DFT results

compound, symmetry, method, net spin moment [Bohr magnetons per atom]
Al12O17, Cmcm, HSE06, 0.00